Computed values

## isolated neutral Sn–W atom pair, lowest electronic state found, relative to the separate atoms
scalar-relativistic Hartree-Fock results
remark: not checked against measurements
pair interaction energy at an interatomic distance of 0.9 Å: 452.9 eV
pair interaction energy at an interatomic distance of 1 Å: 288.2 eV